DFT results

## V₃MoO₆ (space group R3)
r2SCAN+U results
remark: without LO-TO splitting
ω_max(Γ): 655 cm-1

## Ba₂SrTi₂O₇ (space group I4/mmm)
HSE results
remark: without LO-TO splitting
ω_max(Γ): 704 cm-1